r²SCAN+rVV10//rev-vdW-DF2 gives MoOF on the (110) surface of molybdenum (remark: the same calculation in rev-vdW-DF2 missed its lab check on binding energies) an adsorption free energy in the harmonic approximation at 200 °C and 10 Pa of -4.15 eV, an adsorption free energy in the harmonic approximation at 300 °C and 10 Pa of -3.86 eV and an adsorption free energy in the harmonic approximation at 400 °C and 10 Pa of -3.58 eV.